Simulation summary

α-cristobalite SiO2(101) with 4.9 Q3 silanols (single Si-OH) per nm², reaction O-H* + AlMe2(OiPr) → O-AlMe(OiPr)* + CH4 (first ligand exchange), 1.63 nm² surface cell by ωB97M-V//r2SCAN+rVV10 with a CCSD(T) cluster correction (remark: r2SCAN+rVV10 missed its lab check on barriers) → barrier height referenced to the adsorbed state 0.70 eV, ETS relative to separated reactants -0.89 eV, barrier for the back reaction of the adsorbed products 2.49 eV
pristine Ru(0001) against a methylated amorphous SiO2 model of SiOCH bearing 2.8 Si-CH3 and 1.4 OH groups per nm², initial uptake of RuO4 after the inhibitor acetic acid (100 Pa; a full layer wherever it stays), precursor pressure of 10 Pa by transition-state theory on rev-vdW-DF2//r2SCAN+rVV10 (no better than guessing on published processes) (remark: this method missed its lab check on sticking probabilities; first steps on ideal surfaces, not a film's selectivity; one patch of a glass that a learned potential made; the slab may have a lower form; this approach missed its lab check on selectivity; uptake on Ru(0001) is rough; uptake on SiOCH may be too low) → decadic logarithm of the uptake rate ratio r(Ru(0001))/r(SiOCH) at 150 °C 4.3